First-principles data

PBEsol gives tetragonal La2Zn2In (P4/mbm, no. 127) (remark: without LO-TO splitting) a highest zone-center phonon of 187 cm⁻¹.

PBEsol predicts that hexagonal Mo2GaB (P63/mmc, no. 194) (remark: without LO-TO splitting) has a highest zone-center phonon of 682 cm⁻¹.

PET-OMat-S (machine-learned potential) predicts that tetragonal InGa4P5 (I-4m2, no. 119) (remark: without LO-TO splitting) has a highest zone-center phonon of 367 cm⁻¹.

PBEsol predicts that orthorhombic NbCo5 (Cmmm, no. 65) (remark: without LO-TO splitting) has a highest zone-center phonon of 281 cm⁻¹.

PBEsol gives Cr3Ru (P4/mmm) (remark: without LO-TO splitting) a highest zone-center phonon of 335 cm⁻¹.

MEAM (force field) predicts that tetragonal Mn3Ni (I4/mmm, no. 139) (remark: without LO-TO splitting) has a highest zone-center phonon of 237 cm⁻¹.

PBEsol gives tetragonal Ti2TaGe2 (P4/mbm, no. 127) (remark: without LO-TO splitting) a highest zone-center phonon of 336 cm⁻¹.

MEAM (force field) predicts that tetragonal Pt4Cu5 (I4/mmm, no. 139) (remark: without LO-TO splitting) has a highest zone-center phonon of 188 cm⁻¹.

PET-OMAD-S (machine-learned potential) gives orthorhombic Nb11Mo (Cmmm, no. 65) (remark: without LO-TO splitting) a highest zone-center phonon of 226 cm⁻¹.

PET-MAD-S 1.6 (machine-learned potential) gives orthorhombic BaScAuS3 (Cmcm, no. 63) (remark: without LO-TO splitting) a highest zone-center phonon of 329 cm⁻¹.

PBEsol gives tetragonal Zr2AgIn (P4/mmm, no. 123) (remark: without LO-TO splitting) a highest zone-center phonon of 186 cm⁻¹.

MACE-MPA-0 (machine-learned potential) gives Mn2Fe5Co (P-6m2) (remark: without LO-TO splitting) a highest zone-center phonon of 253 cm⁻¹.

PET-OMat-S (machine-learned potential) predicts that tetragonal Rh3NiGa2 (P4/mmm, no. 123) (remark: without LO-TO splitting) has a highest zone-center phonon of 221 cm⁻¹.

MACE-MPA-0 (machine-learned potential) gives rhombohedral Sc4RhPd2Ga (R-3m, no. 166) (remark: without LO-TO splitting) a highest zone-center phonon of 214 cm⁻¹.

MACE-MPA-0 (machine-learned potential) gives monoclinic In8Sn3 (C2/m, no. 12) (remark: doubtful: it relaxed to a cell whose proportions differ from the given one's by over 8%; without LO-TO splitting) a highest zone-center phonon of 99 cm⁻¹.

SevenNet-0 (machine-learned potential) gives trigonal Ni2CuIn2 (P-3m1, no. 164) (remark: without LO-TO splitting) a highest zone-center phonon of 212 cm⁻¹.

PET-MAD-S 1.6 (machine-learned potential) gives tetragonal Nb8Mo (I4/mmm, no. 139) (remark: without LO-TO splitting) a highest zone-center phonon of 196 cm⁻¹.

rVV10 gives tetragonal TiTaSn (I4/mmm, no. 139) (remark: without LO-TO splitting) a highest zone-center phonon of 251 cm⁻¹.

PET-OMAD-S (machine-learned potential) predicts that PbSnSTe (P21/m) (remark: without LO-TO splitting) has a highest zone-center phonon of 160 cm⁻¹.

SevenNet-0 (machine-learned potential) gives cubic ZrCu2Ga (Fm-3m, no. 225) (remark: without LO-TO splitting) a highest zone-center phonon of 175 cm⁻¹.

PBEsol predicts that monoclinic Au3Ag4In2 (C2/m, no. 12) (remark: without LO-TO splitting) has a highest zone-center phonon of 146 cm⁻¹.

EAM (force field) predicts that Ni4Al (I4/m) (remark: without LO-TO splitting) has a highest zone-center phonon of 346 cm⁻¹.

PET-MAD-S 1.6 (machine-learned potential) gives monoclinic La8PtAu2 (C2/m, no. 12) (remark: without LO-TO splitting) a highest zone-center phonon of 120 cm⁻¹.

PET-OMAD-S+D3(BJ) (machine-learned potential) gives monoclinic In5Ga3Te2Se6 (Cm, no. 8) (remark: without LO-TO splitting) a highest zone-center phonon of 258 cm⁻¹.